SnGeS4 [P-42c] | LDA | me* 0.23 m0
tetragonal Ti₄NbCu₃ intermetallic [P4/mmm, #123] | MACE-MPA-0 (machine-learned potential) (remark: doubtful: it relaxed to a cell whose proportions differ from the given one's by over 8%) | lowest zone-centre optic mode frequency (negative when imaginary) 79.10 cm-1
orthorhombic zirconium monogermanide [Pnma, #62], at a pressure of 2 GPa | r2SCAN | mean density of states in a window of roughly ±0.2 eV centred on EF 0.222 states/eV per atom
monoclinic InAl₄AsPSb₃ [Cm, #8] | PBEsol | formation energy per atom -0.2 eV per atom
orthorhombic boron nitride [Fmm2, #42], +3% [100]/[010] shear strain | N12-SX | me* 0.46 m0
tetragonal Cs₂InH₅ (cesium indium hydride) [P4/mmm, #123] | PET-OMAD-S (machine-learned potential) | elastic modulus C44 16.91 GPa | Hill-averaged Poisson ratio 0.175 | longitudinal sound speed in the polycrystalline material 2.915 km s⁻¹ | transverse elastic wave velocity in the polycrystal 1.829 km s⁻¹ | θD^el 217.1 K
tetragonal Ca₂Ti₂O₅ (calcium titanium oxide) [P4/mmm, #123] | PBEsol+DMFT | largest long-lived d-shell local moment in the paramagnetic state 0.150 Bohr magnetons | largest instantaneous d-shell magnetic moment 1.321 Bohr magnetons | quasi-particle mass in units of the bare band mass 1.258
ReW3O12 [Im-3m] | PBEsol | D_calc 7.045 g cm⁻³ | average nearest-neighbor distance 1.890 angstrom | a-axis lattice constant 7.596 angstrom | average distance from the W site to its 6 nearest neighbors 1.906 angstrom
trigonal Sc₆AsN₅ [P31m, #157] | SevenNet-l3i5 (machine-learned potential) | volume per atom 16 A^3/atom
trigonal Co₃CuAl₂ intermetallic [P3m1, #156], at a pressure of 1.5 GPa | PBEsol | a-axis lattice constant 2.596 angstrom | cell length c 11.88 angstrom | D_calc 7.048 g cm⁻³ | average nearest-neighbor distance 2.449 angstrom | shortest Cu nearest-neighbour distance 2.513 angstrom | longest Cu bond length in the first coordination shell 2.596 angstrom
W2Mn4GeSi [P4/mmm] | HSE06 | mean density of states in a window of roughly ±0.2 eV centred on EF 0.120 states/eV per atom | polycrystalline shear modulus in the Voigt-Reuss-Hill approximation 141.5 GPa | VRH-averaged elastic modulus E 364.1 GPa | elastic modulus C11 490.6 GPa | elastic modulus C12 202.2 GPa | elastic modulus C13 159.2 GPa
cubic Ni₇Si (nickel silicide) [Fm3̄m, #225] | r2SCAN (remark: doubtful: it includes the strain energy of another functional's geometry) | formation energy per atom -0.2 eV per atom
Ni4Ag3In3 [P2/m] | PBEsol | mean density of states in a window of roughly ±0.2 eV centred on EF 0.564 states/eV per atom | polycrystalline shear modulus in the Voigt-Reuss-Hill approximation 32.55 GPa | VRH-averaged elastic modulus E 89.37 GPa | Hill-averaged Poisson ratio 0.373 | longitudinal sound speed in the polycrystalline material 4.186 km s⁻¹ | transverse elastic wave velocity in the polycrystal 1.886 km s⁻¹
ferroelectric LiTaO3 [R3c], -1% uniaxial strain along [1-100] | HSE06 | theoretical Eg 5.3 eV; vs lab value: unstrained LiTaO3 (R3c): band gap = 4.7 eV
monoclinic Ca₂ZnNSb [P2₁/m, #11], -0.5% (100) biaxial strain | HSE06 | theoretical smallest direct gap 1.409 eV | E_strain 0.410 meV atom⁻¹ | mean biaxial stress (tension positive) -0.536 GPa
tetragonal ZrSiS₄ [I4₁/a, #88] | PBEsol | harmonic average of the effective mass of holes over crystal directions 0.491 m0
monoclinic TaTi₃P₄ (tantalum titanium phosphide) [C2, #5], at a pressure of 16 GPa | SCAN | mean density of states in a window of roughly ±0.2 eV centred on EF 0.796 states/eV per atom
orthorhombic magnesium silicide [Pnma, #62] | PBEsol+D3(BJ) | mean density of states in a window of roughly ±0.4 eV centred on EF 0.224 states/eV per atom
Co3Pt5 [P4/mmm] | EAM (force field) | volume per atom 13 A^3/atom
Ge4STe3 [R3m], +0.5% biaxial strain in the (0001) plane | r2SCAN | theoretical smallest direct gap 0.344 eV
monoclinic V₂ReS₆ (vanadium rhenium sulfide) [Cm, #8], uniaxial strain ∥ [010]: -0.75% | r2SCAN+rVV10 | mean density of states in a window of roughly ±0.2 eV centred on EF 0.409 states/eV per atom | E_strain 0.637 meV atom⁻¹ | uniaxial normal stress (compression negative) -1.558 GPa
rhombohedral HgZn₂S₂Se [R3m, #160] | Stillinger-Weber (force field) (remark: without LO-TO splitting) | maximum zone-center phonon frequency (no LO-TO splitting) 451 cm-1
orthorhombic Cs₂AuBi intermetallic [Cmcm, #63], +3% (001) biaxial strain | DD-RSH-CAM | theoretical Eg 1.4 eV
orthorhombic TaRuP (tantalum ruthenium phosphide) [Pnma, #62] | AM05 (remark: doubtful: it includes the strain energy of another functional's geometry) | formation energy per atom -0.9 eV per atom